Computed values

1. wurtzite GaN (P63mc), Re on Ga's site, charge +1, spin 1/2, about Cs symmetry, nucleus: Ga with 4 N at 1.94 to 1.97 Å, 3.34 Å from the atom with the most spin: DFT-HSE06 ⁶⁹Ga nuclear quadrupole coupling eQV_zz/h -4.07 MHz, quadrupolar asymmetry parameter η_Q 0.88, local spin population from Voronoi analysis 0.002 electrons, integrated d spin density inside the atomic PAW sphere 0.001 electrons
2. β-Ga2O3, Be substituting for Ga next to Si substituting for Ga, charge +1, spin 1/2, on the Ga site with 4 O at a mean 1.84 Å and the Ga site with 4 O at a mean 1.84 Å, about Cs symmetry, nucleus: Ga with 6 O at 1.90 to 2.06 Å, 2.06 Å from the atom with the most spin, mean of 2 alike: r²SCAN on HSE06 geometries ⁶⁹Ga nuclear quadrupole coupling eQV_zz/h -17.5 MHz, local spin population from Voronoi analysis -0.007 electrons